optB88-vdW on rev-vdW-DF2 geometries gives an ordered monolayer of the carboxylic acid C13H26O2 (R-COOH → RCOO* + ½ H2, R = dodecyl) on bare Cu(100) (3.94 molecules per nm², 1 per cell) (remark: not checked against measurements; noisy by about 0.05 eV) a work function of the uncoated surface of 4.84 eV.
optB88-vdW on rev-vdW-DF2 geometries gives an ordered monolayer of the thiol C8H18S (R-SH → RS* + ½ H2, R = octyl) on bare Ir(111) (5.24 molecules per nm², 1 per cell) (remark: not checked against measurements; noisy by about 0.05 eV) a work function of the uncoated surface of 5.77 eV.
optB88-vdW on rev-vdW-DF2 geometries predicts that an ordered monolayer of the phosphonic acid C6H7O3P (R-PO(OH)2 → RPO3H* + ½ H2, R = phenyl) on clean W(110) (coverage 4.04 molecules nm⁻², 2 per surface cell) (remark: not checked against measurements; noisy by about 0.05 eV) has a work function of the uncoated surface of 5.07 eV.